DFT results

Formula & Symmetry & System & Theory & Remark & Density of states within about 0.4 eV of the Fermi energy [states/eV per atom] \\
\hline
TiTaB$_{3}$ & Cmcm & neutral vacant B site (site 3 of 3), 50-atom host supercell & PBEsol & - & 0.192 \\
cubic perovskite BaNbO$_{3}$ & Pm-3m & - & HSE03 & doubtful & 0.261 \\
Ti$_{2}$AlC MAX phase & - & Si on the Ti site, 1-in-16 replacement & r2SCAN & - & 0.372 \\
CV2 & P-3m1 & O substituting for C, 1 in 9 & PBEsol & - & 0.581 \\
YNi$_{4}$Zn$_{8}$ & C2/m & neutral interstitial C, 26-atom host supercell & r2SCAN & - & 0.446 \\
Zr$_{4}$GeP$_{2}$ & P2$_{1}$/m & neutral Zr on the Ge site, 28-atom host supercell & optB86b-vdW & - & 0.593 \\
La$_{5}$Ga$_{2}$Sn & I4/mcm & neutral La on the Ga site, 32-atom host supercell & PBEsol & - & 1.143 \\
Sr2Au3Ga4Sb & C222 & In substituting for Ga (site 1 of 3), 1 in 12 & MS-PBEl & - & 0.374 \\
Ba2PtSi & Amm2 & Al substituting for Si, 1 in 8 & HSE06 & - & 0.472 \\
NiAg$_{3}$In$_{6}$ & P3m1 & neutral vacant In site (next to 5 Ag and 6 In), 30-atom host supercell & WC & - & 0.346 \\
ScPd$_{5}$As & P4/mmm & - & LDA & - & 0.254 \\
InSn$_{2}$Se$_{4}$ & I-42d & neutral Sn on the In site, 28-atom host supercell & PBEsol & - & 0.347 \\